Li2AgAs (Cmcm) / r2SCAN+rVV10 / net magnetic moment μ: 0.00 μB per atom
Na2CaPbO4 (#10) / PBEsol / net magnetic moment μ: 0.00 μB per atom